Ni3Cu [C2/m] was studied in PBE, where its electronic density of states near the Fermi level (within about 0.4 eV) equals 1.257 states/eV per atom, its near-E<sub>F</sub> spin polarization equals -55.70 % and its maximum local spin moment equals 0.613 μB.
the Si<sub>2</sub>CGe(11-20) surface [P3m1] (d<sub>slab</sub> = 6.9 Å) was studied in PBE, where its nearest-neighbor distance averaged over all atoms equals 2.000 Å, its distance between the top and bottom atomic planes of the slab equals 6.825 Å and its closest atom–atom distance equals 1.827 Å.
HfSn3Zr4S16 [C2/m] was studied in PBE+D3(BJ), where its average distance between Hf and its 6 nearest neighbours equals 2.545 Å and its average distance between Sn and its 6 nearest neighbours equals 2.582 Å.
Within PBE, the Hf<sub>2</sub>GeSi<sub>3</sub>(100) surface [C2] (d<sub>slab</sub> = 8.8 Å) is found to have an electronic density of states near the Fermi level (within about 0.2 eV) of 0.437 states/eV per atom.